Computed values

* amorphous SiO2 surface with an OH density of 4.1 nm⁻², reaction O-[C3H9Si]* + Hf(OtBu)4 → O-Hf(OtBu)3* + [C3H9Si]OtBu (Hf(OtBu)4 = tetrakis(tert-butoxo)hafnium) at a full inhibitor layer of (dimethylamino)trimethylsilane (bound by SiMe3(NMe2) + H* → SiC3H9* + C2H7N; 2.8 per nm²), less one molecule per cell,, 1.45 nm² slab cell, gas phase at 10 Pa: transition-state theory on r2SCAN+rVV10 (remark: not checked against measurements; one patch of a glass that a learned potential made; the slab has a lower form; with estimated vibrations) log10 of the net rate per site in s⁻¹ at 150 °C, ignoring competing reactions -30.9, log10 of the net rate per site in s⁻¹ at 250 °C, ignoring competing reactions -26.2, log10 of the net rate per site in s⁻¹ at 350 °C, ignoring competing reactions -23.0